crystal & space group & method & remark & result \\
\hline
Cu$_2$HgI$_4$ & P$\bar{4}$m2, #115 & r²SCAN & - & total magnetic moment per atom 0.00 μB per atom \\
RbTa(PO$_4$)$_2$ & C2/c, #15 & r²SCAN & - & ΔH$_f$ -2.68 eV atom⁻¹ \\
Tl$_2$MoO$_4$ & Fddd, #70 & HSE & - & computed electronic band gap 3.68 eV \\
SiP$_2$ & P$\bar{3}$m1, #164 & r²SCAN & - & ΔH$_f$ 0.16 eV atom⁻¹ \\
RbBF4 & I-42m & r2SCAN+rVV10 & - & lowest optical phonon frequency at Γ 22 1/cm; highest phonon frequency at Γ with the non-analytical term correction 1130 1/cm \\
ZnAl$_2$S$_4$ & I$\bar{4}$2m, #121 & PET-OMAD, Reuss's bound at 300 K (on a structure that the potential relaxed and DFT didn't) & - & MLIP-predicted bulk modulus (Reuss average) at 300 K 48 GPa \\
Ca$_2$AsCl & R$\bar{3}$m, #166 & G₀W₀@r2SCAN (with r2SCAN's spin-orbit coupling added) & - & computed smallest direct gap from G0W0 with spin-orbit coupling 2.60 eV; computed direct QP gap minus fundamental QP gap (G_0W_0, SOC included) 0.00 eV \\
Ca3La(BO3)3 & Ama2 & r²SCAN & - & ΔH$_f$ -3.18 eV atom⁻¹ \\
Bi$_2$PoTe$_2$ & R$\bar{3}$m, #166 & r2SCAN+D4 & - & total magnetic moment per atom 0.00 μB per atom \\
YRh6Si4 & P-6m2 & r²SCAN & - & D$_{calc}$ 8.60 g/cm^3; energy relative to the most stable decomposition products -35 meV/atom; E$_{coh}$ per atom 6.09 eV atom⁻¹; electronic DOS g(E$_F$) 0.33 per eV per atom \\
Ba$_2$HfS$_4$ & I4/mmm, #139 & r2SCAN+rVV10 & or more & maximum directional electron effective mass 50 m₀ \\
Li$_3$BiTe$_3$ & R3c, #161 & G0W0 with spin-orbit coupling & - & computed electronic band gap 2.12 eV \\